First-principles data

Crystal; Space group; System; Functional; Remark; Result
gallium nitride; -; As at the N position, 1 × 10²⁰ cm⁻³ defects in the +1 charge state, 1 unpaired electron each, excluding scattering by free carriers; r²SCAN + T-matrix and Boltzmann transport; "this method missed its lab check on dopants that give free carriers; the defect's scattering is probably a little low; leaves out scattering by the defect's spin or reorientation; rough, as its electronic state depends on the k-points; sensitive to a small gap between the defect's levels"; "mean phonon-defect scattering rate at 1 THz (force-constant perturbation only) 0.30 ns⁻¹; mean phonon-defect scattering rate at 1.5 THz (force-constant perturbation only) 1.6 ns⁻¹; mean phonon-defect scattering rate at 2 THz (force-constant perturbation only) 5.9 ns⁻¹; mean phonon-defect scattering rate at 3 THz (force-constant perturbation only) 44 ns⁻¹; mean phonon-defect scattering rate at 4 THz (force-constant perturbation only) 130 ns⁻¹; mean phonon-defect scattering rate at 6 THz (force-constant perturbation only) 71 ns⁻¹"
beta-gallium oxide; C2/m; Zn at the Ga position, q = -1 defects at 1x10^20 cm^-3 on fourfold (tetrahedral) Ga sites, ignoring scattering from mobile carriers; HSE06 (partly with r²SCAN force constants) + T-matrix and Boltzmann transport; "the same calculation in r2SCAN missed its lab check on dopants that give free carriers; the defect's scattering is probably a little low"; "mean phonon-defect scattering rate at 1.5 THz (force-constant perturbation only) 0.39 ns⁻¹; mean phonon-defect scattering rate at 2 THz (force-constant perturbation only) 1.8 ns⁻¹; mean phonon-defect scattering rate at 3 THz (force-constant perturbation only) 11 ns⁻¹; mean phonon-defect scattering rate at 4 THz (force-constant perturbation only) 31 ns⁻¹; mean phonon-defect scattering rate at 6 THz (force-constant perturbation only) 47 ns⁻¹"